Calculated properties

LiBiHf<sub>2</sub>O<sub>6</sub> (space group #146) was studied in SevenNet-0 (machine-learned potential), where its volume equals 13.2 Å³ per atom.